titanium silicide TiSi2 [Fddd], interstitial tin diffusion, lattice parameters a < b < c by r2SCAN => magnetic moment of Sn (at the transition state) 0.0 μB, relaxation volume (at the transition state) 32.3 Å³, shortest Sn-Si distance (at the transition state) 2.52 Å, shortest Sn-Ti distance (at the transition state) 2.54 Å